First-principles data

At the r2SCAN on HSE06 geometries level, a Lu$_{\mathrm{Hf}}$-Ti$_{\mathrm{Hf}}$ pair in monoclinic hafnia (charge +2, spin 3/2, about C1 symmetry, nucleus: Ti with 7 O at 1.83 to 2.21 Å, part of the defect, 2.12 Å from the atom with the most spin) (remark: not checked against measurements) shows an e²qQ/h of ⁴⁷Ti of -33.8 MHz.
According to r2SCAN, vacancy-mediated migration of scandium in titanium trialuminide in I4/mmm (on Al's site, paired with a vacancy of Al) (remark: in the lowest pair an atom of Ti has filled the Al vacancy and left its own site empty) has a net atomic charge of Sc from Bader analysis, lowest-energy state of 1.29 e, a Sc magnetic moment in the lowest-energy configuration of 0.11 Bohr magnetons, a relaxation volume Ω$_{rel}$ of the lowest-energy state of 4.7 Å3, a shortest Sc–Al interatomic distance in the most stable configuration of 2.82 angstrom and a shortest Sc–Ti interatomic distance in the most stable configuration of 2.83 angstrom.
According to HSE06 ΔSCF on r2SCAN+rVV10 geometries, an O atom (in C2H5O; bonded to C, and to Y of the surface; accepting 2 H bonds from O) of reacted EtOH (split into C2H5O (on Y) and H (on O)) on hydroxylated bixbyite Y2O3(111), with 3.1 bridging OH per nm² (coverage 0.52 per nm²) (remark: its lab check passed, but had no case like this; other products may be lower) has an O 1s binding energy (referenced to the vacuum level of the adsorbate-free surface, calibrated to one measured line) of 534.03 eV and an O 1s core-level shift with respect to the substrate line of 1.22 eV.
At the RPBE//rev-vdW-DF2 level, the reaction ScCp3* → Sc(cyclo[CCHCHCHCH])Cp2* + H* on Al/Sc-terminated Al3Sc(111) precovered with 3.4 C2H5 per nm² (2.03 nm² cell) (remark: the surface itself rearranges; the layer rearranges into a higher form than its reference, and a lower one may exist; any barrier to entering the layer is left out) shows an apparent activation barrier, referenced to the gas-phase reactant of 2.13 eV.
According to rev-vdW-DF2, a single adsorbed Cr atom on θ-TaN(0001) bearing a full NH layer at the next N positions (remark: the same calculation in r2SCAN+rVV10 missed its lab check on metal adatoms; an idealized termination) has an adatom adsorption energy E$_{ads}$ (gas-phase atom as zero, negative if bound) of -2.672 eV.
At the HSE06 level, a Ge vacancy near the interface in a HfO$_{2}$/SiO$_{2}$/Si$_{0.5}$Ge$_{0.5}$(001) stack, Si$_{0.5}$Ge$_{0.5}$ strained to Si (1.7 Å into the Si0.5Ge0.5 from interface 1, the upper (001) face of Si0.5Ge0.5 against SiO2, at a site bonded to 4 Si) (remark: one site in one model) shows a total spin magnetic moment (q = -1) of 1 Bohr magnetons, a d$_{min}$(Si–Si) across the vacancy, q = -1 of 3.15 angstrom and a largest Hirshfeld atomic magnetic moment, on Si, in charge state -1 of 0.24 Bohr magnetons.
According to r2SCAN on HSE06 geometries, Nb$_{\mathrm{Si}}$ in zincblende Si$_{0.5}$Ge$_{0.5}$ (an ordered alloy, charge 0, spin 1/2, about D2d symmetry, nucleus: Nb with 4 Ge at 2.54 Å, part of the defect and with the most spin) (remark: transition-metal guests' couplings missed their lab check; much of the isotropic part may be the PAW potential's error; the PAW potential put a test molecule's isotropic part far off; the orbital term is left out, and may be large; in a test radical the isotropic part was over 25% off the all-electron value) has a ⁹³Nb isotropic hyperfine coupling constant of -12.5 MHz.
According to harmonic transition-state theory on optB88-vdW//rev-vdW-DF2, the reaction SiH3Cl* → SiH3* + Cl* on Si-terminated Mo3Si(110) precovered with 5.9 I per nm² (1.35 nm² cell) (remark: the same calculation in rev-vdW-DF2 missed its lab check on clean surfaces' barriers) has a lg(k$_{fwd}$/s⁻¹) at 200 °C of -5.3, a lg(k$_{fwd}$/s⁻¹) at 300 °C of -2.6, a lg(k$_{fwd}$/s⁻¹) at 400 °C of -0.7 and a log₁₀ of the reaction probability per gas-surface collision at 300 °C, without blocking by the layer of -15.0.